{"compound": "abstraction Ru(CH2CHCHCH2)(PhEt)(g) + NH₂(g) → Ru(cyclo[C(CHCH₃)CHCHCHCHCH])(CH₂CHCHCH₂)(g) + NH₃(g)", "system": "PhEt: ethylbenzene", "method": "ωB97X-D3(BJ)", "Hirshfeld stockholder charge on the first product's ruthenium atom [e]": 0.33, "length of the newly formed N–H bond in the second product [Å]": 1.01, "Mayer bond order of the new N-H bond in the second product": 1.00, "N Hirshfeld charge (product 2) [e]": -0.33}